1. Co10GaB3 (space group Fm-3m, cubic): DFT (r2SCAN) cobalt 3d density of states at the Fermi energy per eV per cobalt atom 1.15, gallium 4s density of states at the Fermi energy per eV per gallium atom 0.068, gallium 4p density of states at the Fermi energy per eV per gallium atom 0.25, boron 2p density of states at the Fermi energy per eV per boron atom 0.17
2. Gd5V2O12 (space group C2, monoclinic): r²SCAN+U depth of the other spin channel's band edge below the valence band maximum 1.02 eV, energy separation between the spin-up and spin-down conduction band minima 0.10 eV
3. Li11TiP5 (space group Cm, monoclinic): DFT (r2SCAN) b-axis hole effective mass 0.30 mₑ, hole mass 3° off the a-axis 1.7 mₑ, valence-band hole effective mass at an angle of 3° to the reciprocal axis c* 3.1 mₑ
4. MoO(PO4) (space group Pnma): r²SCAN+U average electron effective mass 1.60 mₑ